Simulation summary

According to GGA-PBEsol, PtMoO4 [Pnc2] has a ΔE relative to the P2/c configuration of 39.33 meV per atom. At the SCAN+rVV10 level, InTaO4 [C2] (remark: doubtful: it includes the strain energy of another functional's geometry) shows a ΔE relative to the P2/c configuration of 42.30 meV per atom. According to HSE, Pd4In3Sn3 [Pm] (remark: doubtful: it includes the strain energy of another functional's geometry) has a ΔE relative to the P2/c configuration of -3.893 meV per atom. According to r²SCAN, ZnWSe4 [Cc] (remark: doubtful: it includes the strain energy of another functional's geometry) has a ΔE relative to the P2/c configuration of -35.14 meV per atom. According to HSE, VTaS4 [P-1] (remark: doubtful: it includes the strain energy of another functional's geometry) has a ΔE relative to the P2/c configuration of -14.18 meV per atom.